First-principles data

corundum (alumina), Si incorporated on the Al sublattice next to C incorporated on the Al sublattice, most stable configuration of each charge state by DFT (r2SCAN) (remark: the supercell may bias an open shell's anisotropy; not checked against measurements) → algebraically smallest eigenvalue of P_ij, the elastic dipole tensor, in the +1 charge state with E_F at the valence-band edge (positive if the crystal expands) -15.0 eV, elastic dipole P_mid (intermediate eigenvalue, positive for outward expansion of the crystal), charge +1, E_F = VBM -15.0 eV, largest eigenvalue of the defect force-dipole tensor at charge +1, with the Fermi level at the valence band edge (positive when the defect expands the lattice) 9.2 eV